Calculated properties

Crystal	Symmetry	System	Method	Remark	Result
reactant complex of the gas-phase ligand exchange ScCp2Cl + AlH3 → ScHCpCl + AlH2Cp	-	singlet	ωB97X-D3(BJ)	-	Al-C bond distance (bond that forms during the reaction) 3.64 angstrom; Mayer bond order (MBO) of the Al–C bond created during the reaction 0.00
Sb replacing Si at the NiSi$_2$(111)/TiN(111) coincidence interface (Si-terminated NiSi$_2$, Ti-terminated TiN)	-	substituting on the most open Si site, one solute atom per 0.88 nm², matched at 7:12 surface cells, rotated by 10.9°, TiN strained by -2.8% and -2.8%	DFT-r2SCAN	not checked against measurements; an idealized interface, with no sites tried inside the TiN	energy of the segregated solute minus that of the solute on a substitutional site in bulk NiSi$_2$ -1.01 eV
fluorinated monoclinic HfO$_2$(001) surface with 7.6 bridging F atoms per nm²	-	surface O atom (bonded to O and 3 Hf; 2.8 Å below the adsorbate-free surface's top heavy atom) beside reacted F2 (split into 2 × F (on Hf)), coverage 0.95 per nm²	r²SCAN on r²SCAN+rVV10 geometries	one of several forms of this termination; the surface is metastable, as it has a lower form; other products may be lower	initial-state Bader charge of O (no core hole) -0.76 e
reaction Ni(EtCp)2(g) + 14 HCOOH(g) → Ni(s) + 28 CO(g) + 23 H2(g)	-	-	optB88-vdW//rev-vdW-DF2	this method missed its lab check, putting depositions too far uphill	E$_{elec}$(products) − E$_{elec}$(reactants) 31.95 eV; reaction Gibbs energy at 200 °C with all gaseous species at partial pressures of 1 bar 2.25 eV; reaction Gibbs energy at 300 °C with all gaseous species at partial pressures of 1 bar -2.69 eV; reaction Gibbs energy at 400 °C with all gaseous species at partial pressures of 1 bar -7.66 eV
CH$_2$CH(a) → CH$_2$(a) + CH(a), RuAl(110), Al/Ru termination	-	-	rev-vdW-DF2	-	breaking C–C bond length in the transition state 2.07 angstrom; transition-state imaginary-mode wavenumber with immobile slab atoms, sign dropped 316 cm-1; net charge on the adsorbate at the saddle point (Bader partitioning) -1.28 e; E$_{ZPE}$(TS) − E$_{ZPE}$(IS) -0.14 eV
amorphous In-Ga oxide (In:Ga = 1:1)	-	O atom (bonded to 1 In and 2 Ga; 3.78 Å from the defect) at an O vacancy (charge +2; the missing O was bonded to 3 Ga; nearest metals Ga at 2.2 Å, Ga at 2.2 Å, Ga at 2.8 Å, Ga at 2.9 Å and Ga at 3.5 Å)	DFT-r2SCAN	such values missed their lab check; a learned potential made the glass	oxygen-17 quadrupolar coupling C_Q 4.73 MHz; quadrupolar asymmetry parameter η$_Q$ 0.45
h-BN	P63/mmc	C on N's site next to Si on B's site, at the measured lattice, charge +1, spin 1/2, about Cs symmetry, nucleus: N with 3 B at 1.44 to 1.46 Å, 2.57 Å from the atom with the most spin, mean of 2 alike	DFT-HSE06	-	isotropic hyperfine parameter A$_{iso}$ of ¹⁴N 0.85 MHz; ¹⁴N anisotropic hyperfine constant b (A∥ = a + 2b) 1.19 MHz; ¹⁴N quadrupole coupling constant e²qQ/h -0.42 MHz; electric field gradient asymmetry parameter 0.66; integrated spin magnetization in the atom's Voronoi volume 0.022 electrons; N$_s$↑ − N$_s$↓ in the atom's PAW sphere 0.001 electrons
hafnon (HfSiO$_4$)	-	yttrium–yttrium complex (YHf–YHf), in its lowest form at each charge	HSEsol	the pair may not be bound; not checked against measurements	(-1/-2) thermodynamic transition level above the valence band edge 0.75 eV; pressure derivative of the (-1/-2) level position above the valence-band maximum 2 meV/GPa; d[E$_C$ − ε(-1/-2)]/dP 20 meV/GPa
cation–anion codoped Pca2₁ ZrO$_2$ (Y on 6.25% of cation sites, Cl on 3.12% of anion sites)	-	stress-free, one quasi-random Zr30Y2O62Cl2 cell, single domain, axis 1 the long one and 3 along the polarization as counted from fluorite	DFT-PBEsol	not checked against measurements	elastic tensor component C$_{44}$ 75 GPa; elastic tensor component C$_{55}$ 79 GPa; elastic tensor component C$_{66}$ 109 GPa
α-cristobalite SiO2(101) with 4.9 single silanols per nm²	-	reaction O-SiMe2(OMe)* + H2O → O-SiMe2(OH)* + MeOH (co-reactant's ligand exchange; following O-H* + SiMe2(OMe)2 → O-SiMe2(OMe)* + MeOH; the grafted Si is bonded to one O of the surface), 1.63 nm² cell	HSE06-D3(BJ)//r²SCAN+rVV10 with a CCSD(T) cluster correction	not checked against measurements	energy of adsorption of the unreacted species (exothermic taken as negative) -0.77 eV; reaction energy from separated reactants to separated products 0.04 eV; ΔE (separated reactants → adsorbed products, before desorption) -0.77 eV; energy of desorption of the volatile reaction product 0.81 eV
gas-phase dissociation Co(vtms)(CO)2(NO)⁺ → Co(vtms)(CO)(NO) + CO⁺	-	vtms: vinyltrimethylsilane	ωB97M-V//ωB97X-D3(BJ)	not checked against measurements; spin-contaminated	ΔE of dissociation at 0 K 8.18 eV
clean Cu(111) surface	-	one impact of a neutral 25 eV Kr atom, incident along the normal, on a line that passes 0.71 Å from Cu at the top and 1.90 Å from Cu at the top, slab at 0 K, depths below the host's highest atom, negative above it	r²SCAN molecular dynamics	one trajectory, not a mean	change in potential energy ΔU at t = 54.4 fs 9.79 eV; change in potential energy ΔU at t = 95.3 fs 12.89 eV; change in potential energy ΔU at t = 175.7 fs 13.19 eV; change in potential energy ΔU at t = 247.4 fs 7.54 eV; change in potential energy ΔU at t = 285.3 fs 7.05 eV; change in potential energy ΔU at t = 355.7 fs 6.12 eV
rutile (TiO$_2$)	-	oxygen vacancy (VO), net spin 1 μB at charge +1 and 2 μB at charge 0	DFT-HSE06	depends on the cell's size; such energies were too low in their lab check	vertical photoionization energy for electron emission from charge state 0 1.16 eV
Si	-	gold–gallium complex (AuSi–GaSi), charge 0, spin 1, about C3v symmetry, nucleus: Si with 4 Si at 2.34 to 2.36 Å, 3.91 Å from the atom with the most spin, mean of 6 alike	r²SCAN on HSE06 geometries	the ground state is unsure	integrated spin magnetization in the atom's Voronoi volume 0.035 electrons
ordered Hf$_{0.5}$Zr$_{0.5}$O$_2$	Pc	gallium–tungsten complex (GaHf–WHf), polar orthorhombic phase, Hf and Zr in alternate (001) planes, charge -1, spin 1, about C1 symmetry, nucleus: O with 1 W at 2.05 Å, 1 Hf at 2.11 Å and 1 Zr at 2.15 Å, 2.05 Å from the atom with the most spin	r²SCAN on HSE06 geometries	in a test radical the isotropic part was over 25% off the all-electron value	¹⁷O isotropic hyperfine coupling constant -1.83 MHz; uniaxial hyperfine constant b of the oxygen-17 nucleus (A∥ = a + 2b) 1.98 MHz
4H-SiC	-	vanadium substitutional on silicon paired with a carbon vacancy, 4H polytype, charge -2, spin 1/2, on the hexagonal site of C and the quasi-cubic site of Si, about Cs symmetry, nucleus: C with 3 Si at 1.84 to 1.86 Å and 1 V at 2.26 Å, 2.26 Å from the atom with the most spin	DFT-HSE06	-	isotropic HFCC for ¹³C -18.6 MHz; dipolar ¹³C hyperfine coupling constant T (A∥ = a$_{iso}$ + 2T) 0.74 MHz; integrated spin magnetization in the atom's Voronoi volume 0.002 electrons; N$_s$↑ − N$_s$↓ in the atom's PAW sphere -0.003 electrons; atomic p spin population ρ$_p$ (PAW sphere) -0.009 electrons
β-Si$_3$N$_4$(0001) surface with 6.0 NH$_2$/nm² and 6.0 NH/nm²	-	reaction N-ZrCl2(NH2)* + NH3 → N-ZrCl(NH2)2* + HCl (co-reactant's ligand exchange; following N-H* + ZrCl4 → N-ZrCl3* + HCl and then N-ZrCl3* + NH3 → N-ZrCl2(NH2)* + HCl; the grafted Zr is bonded to one N and three NH2 of the surface), 1.50 nm² cell	r²SCAN+rVV10	-	E$_{HOMO}$ (slab, vs. vacuum, before reaction) -5.60 eV; slab ε$_{LUMO}$ referenced to the vacuum level (before reaction) -2.11 eV; post-reaction HOMO level of the slab relative to E$_{vac}$ (any gaseous by-product removed) -5.23 eV; lowest unoccupied orbital energy of the slab on the vacuum scale after the step, once any gaseous product has left -1.27 eV
beta-Ga2O3	C2/m	Be on Ga's site next to Cl on O's site, charge +1, spin 1/2, on the Ga site with 4 O at a mean 1.84 Å and the O site with 3 Ga at a mean 1.91 Å, about C1 symmetry, nucleus: Ga with 4 O at 1.82 to 1.88 Å, 3.27 Å from the atom with the most spin	r²SCAN on HSE06 geometries	-	⁶⁹Ga quadrupole coupling constant 23.4 MHz; integrated spin magnetization in the atom's Voronoi volume -0.003 electrons
splitting of Zn(C$_2$H$_5$)$_2$* into Zn(C$_2$H$_5$)* and C$_2$H$_5$* on the (110) face of molybdenum with preadsorbed iodine at 5.3 × 10¹⁴ cm⁻²	-	1.12 nm² cell	rev-vdW-DF2	-	Zn-C bond length in the transition state (breaking bond) 2.57 angstrom; transition-state imaginary-mode wavenumber with immobile slab atoms, sign dropped 77 cm-1; net charge on the adsorbate at the saddle point (Bader partitioning) -0.40 e; E$_{ZPE}$(TS) − E$_{ZPE}$(IS) -0.01 eV
the reaction cyclo[CCCHCHCH]* → CCHCHCHC* on Al-terminated D023-ZrAl3(110)	-	-	harmonic transition-state theory on rev-vdW-DF2	this method missed its lab check on barriers	log10 of the forward rate coefficient in s⁻¹ at 200 °C 3.2; log10 of the forward rate coefficient in s⁻¹ at 300 °C 5.0; log10 of the forward rate coefficient in s⁻¹ at 400 °C 6.3; 300 °C reverse rate constant, log10(k/s⁻¹) 10.0
bare GaAs(110) surface	-	reacted F2 (split into F (on As) and F (on Ga)), coverage 0.74 per nm²	r²SCAN on r²SCAN+rVV10 geometries	other products may be lower	vacuum-level shift upon adsorption (vs. the adsorbate-free surface) 0.44 eV
wurtzite-type Al$_{0.75}$Y$_{0.25}$N(0001) capacitor with N-terminated HfN(111) electrodes at zero bias	-	8 cation planes thick, ordered alloy with zigzag chains of the rarer cation, rock-salt HfN strained to fit the film, abrupt single-domain model	r²SCAN+rVV10	not checked against measurements; an electrode reconstructed	out-of-plane polarisation at the film centre normalised to the bulk value 98 %
CaF2	Fm-3m	Na on Ca's site next to a vacancy of F, charge 0	DFT-r2SCAN	-	average Bader charge of 3 F atoms 2.1 Å from the defect center -0.85 e; average Bader charge of 3 F atoms 3.0 Å from the defect center -0.84 e; average Bader charge of 3 Ca atoms 3.2 Å from the defect center 1.68 e; average Bader charge of 3 F atoms 3.4 Å from the defect center -0.85 e; Bader charge of one F atom 3.6 Å from the defect center -0.84 e; average Bader charge of 2 Ca atoms 4.8 Å from the defect center 1.69 e
reaction H2* + Cl* → HCl* + H* on Si-terminated tetragonal MoSi2(112) precovered with 8.1 Cl per nm²	-	1.24 nm² cell	harmonic transition-state theory on rev-vdW-DF2	this method missed its lab check on clean surfaces' barriers; the surface itself rearranges; the layer rearranges into a lower form than its reference; the layer has a lower arrangement that the search missed; may include a further rebuilding of the surface	base-10 logarithm of the per-site forward rate constant in s⁻¹ at 200 °C and unit coverages -3.2; base-10 logarithm of the per-site forward rate constant in s⁻¹ at 300 °C and unit coverages -1.0; base-10 logarithm of the per-site forward rate constant in s⁻¹ at 400 °C and unit coverages 0.6; log10 of the reverse rate constant in s⁻¹ at 300 °C, per site at unit coverages -0.3
α-Al$_2$O$_3$	R$\bar{3}$c	tantalum substitutional on aluminum (TaAl), net spin 1 μB at charge +1 and 2 μB at charge 0	DFT-HSE06	-	ΔQ (+1/0) 1.20 amu^½ Å; maximum atomic displacement between charge states +1 and 0 0.11 angstrom
rutile GeO$_2$	-	gold substitutional on germanium (AuGe), net spin 1 μB at charge 0 and 2 μB at charge -1	HISS + one-dimensional multiphonon theory with HSE06 coupling	other routes probably dominate; such values missed their lab check badly, and real capture can be far faster	electron-capture cross section of the 0 charge state at room temperature, direct multiphonon process 4.3e-20 cm²
a Ge dangling bond (backed by two Ge and one O) near the interface of HfO2 on Ge(001)	-	0.4 Å into the Ge from interface 2, the lower (001) face of Ge against HfO2, total charge 0, reaction: Ge• + H2O → Ge-OH + H	r²SCAN+rVV10	one path at one site in one model; the start was held apart, and is no minimum; the released atom ends up bonded, not free; may include a change elsewhere in the stack; the path dips below its start; not checked against measurements	reaction energy (negative = exothermic) 0.55 eV
gas-phase dissociative electron attachment e⁻ + LaCp2H → LaCpH + Cp⁻	-	-	r²SCAN-D4//ωB97X-D3(BJ)	not checked against measurements	minimum energy thermochemically required for the reaction at 0 K 2.41 eV
Al substituting on the Si site at the (211) twin interface in C11b-type WSi$_2$	-	one solute atom per 0.85 nm²	RPBE	not checked against measurements	ΔE$_{seg}$ for the lowest-energy segregation site, bulk WSi$_2$ substitutional reference (negative = attractive) -0.46 eV
wurtzite ZnO	P63mc	Cu on Zn's site next to N on O's site, charge +3, spin 1/2, about Cs symmetry, nucleus: O with 4 Zn at 1.90 to 2.02 Å, 3.02 Å from the atom with the most spin, mean of 2 alike	DD-PBE0 on HSE06 geometries	may be spin-contaminated	¹⁷O isotropic hyperfine coupling constant -0.93 MHz; uniaxial hyperfine constant b of the oxygen-17 nucleus (A∥ = a + 2b) -1.43 MHz; nuclear quadrupole coupling constant of ¹⁷O -1.66 MHz; integrated spin magnetization in the atom's Voronoi volume 0.007 electrons
protolytic elimination of CH$_3$CHCH$_2$ from Rh(CH$_2$CHCH$_2$)$_3$ + CH$_3$CH$_2$OH to form Rh(CH$_2$CHCH$_2$)$_2$(CH$_3$CH$_2$O) in the gas phase	-	-	PBE0-D3(BJ)//ωB97X-D3(BJ)	the same calculation in ωB97M-V missed its lab check on transition metals' reaction enthalpies	ΔH$_r$(T = 298 K) 64.5 kJ mol⁻¹
Y-doped ZnO (P63mc, 1.39% of Zn sites substituted, 5.9×10²⁰ cm⁻³)	-	periodic array of neutral dopants, at the undoped r2SCAN lattice, no spin-orbit coupling	LAK on r²SCAN geometries	the same calculation in HSE06 missed its lab check	calculated E$_g$(charged) − E$_g$(neutral) for the undoped host with as many extra electrons in jellium -0.004 eV; increase in the optical gap ΔE$_g$,opt (undoped host, equal electron density in jellium) 0.920 eV; electron optical effective mass (undoped host, same electron concentration, jellium background) 0.398 m0; intraband plasma frequency of the pure host at equal electron doping with a homogeneous neutralizing background 1.43 eV